Calculated properties

Formula	Case	Functional	Remark	Result
SiI3OC(CH3)(CHC(CH3)(O))* → acac* + SiI3* on Co/Si-terminated CoSi2(110)	acac: acetylacetonate	harmonic transition-state theory on optB88-vdW//rev-vdW-DF2	the same calculation in rev-vdW-DF2 missed its lab check on barriers; a lower path, on which other bonds change too, may exist	log10 of the reverse rate coefficient in s⁻¹ per surface site at 300 °C, for unit coverages of the reacting species -1.3; base-10 logarithm of the reactive sticking coefficient at 300 °C 0.0
reaction H2O* + F* → HF* + OH* on Al/Cu-terminated η2-CuAl(001) (axes b < c < a)	-	harmonic transition-state theory on RPBE//rev-vdW-DF2	-	log10 of the reverse rate coefficient in s⁻¹ per surface site at 300 °C, for unit coverages of the reacting species 12.3
the reaction BH3* + Cl* → BH2* + HCl* on Ir(111) precovered with 7.8 Cl per nm²	1.03 nm² cell	harmonic transition-state theory on optB88-vdW//rev-vdW-DF2	the same calculation in rev-vdW-DF2 missed its lab check on clean surfaces' barriers; the layer rearranges into a higher form than its reference, and a lower one may exist; an adsorbed state may be short-lived; the search may have missed a lower arrangement of the layer; further bonds break past the saddle	log10 of the reverse rate coefficient in s⁻¹ per surface site at 300 °C, for unit coverages of the reacting species 5.2
reaction NiCl2* → NiCl* + Cl* on Ni-terminated δ-Ni2Si(100) (axes b < a < c) precovered with 5.7 Cl per nm²	1.05 nm² surface supercell	harmonic transition-state theory on r2SCAN+rVV10//rev-vdW-DF2	the same calculation in rev-vdW-DF2 missed its lab check on clean surfaces' barriers; an adsorbed state may be short-lived; the saddle has no imaginary mode on a rigid slab	log10 of the reverse rate coefficient in s⁻¹ per surface site at 300 °C, for unit coverages of the reacting species 4.7
the reaction MoF6* + Si(CH3)3* → MoF5* + SiF(CH3)3* on Mo(110)	-	harmonic transition-state theory on optB88-vdW//rev-vdW-DF2	the same calculation in rev-vdW-DF2 missed its lab check on barriers; only an estimate, as no saddle converged; further bonds break past the saddle	log10 of the reverse rate coefficient in s⁻¹ per surface site at 300 °C, for unit coverages of the reacting species -1.8
the reaction Ru(EtCp)* → Ru(cyclo[C(CHCH3)CHCHCHCH])* + H* on Ru(10-11)	-	harmonic transition-state theory on RPBE//rev-vdW-DF2	an adsorbate's ring lies on the surface, and has nearly left its metal	log10 of the reverse rate coefficient in s⁻¹ per surface site at 300 °C, for unit coverages of the reacting species 7.4
the reaction CNH* → CN* + H* on Si/Ti-terminated Ti5Si3(0001)	-	harmonic transition-state theory on RPBE//rev-vdW-DF2	the program warned about an electronic state	log10 of the reverse rate coefficient in s⁻¹ per surface site at 300 °C, for unit coverages of the reacting species 2.0
reaction Al(EtCp)Cl* → AlCl* + (EtCp)* on Al-terminated NiAl(100)	-	harmonic transition-state theory on optB88-vdW//rev-vdW-DF2	the same calculation in rev-vdW-DF2 missed its lab check on barriers; the barrier may be far too high, as the path may not begin at the reactant's lowest pose; no saddle, as the path falls straight to the products	log10 of the reverse rate coefficient in s⁻¹ per surface site at 300 °C, for unit coverages of the reacting species 0.6